First-principles data

rev-vdW-DF2//r2SCAN+rVV10 run on α-cristobalite SiO2(101) slab terminated by 4.9 single Si–OH groups per nm² of surface, etch step (*O)SiF2(CH3) + HF(g) + H2O(g) → *OH + H2O(g) + SiF3(CH3)(g) (HF breaking the last Si-O back bond, with H2O as the proton's relay), 1.63 nm² slab model (remark: r2SCAN+rVV10 missed its lab check on barriers) finished: activation barrier (from the adsorbed state) = 0.95 eV, transition-state energy (relative to the separated reactants) = -0.41 eV, reverse barrier (from the adsorbed products) = 0.60 eV, overall barrier (largest rise from any state to a later one, desorption included) = 1.32 eV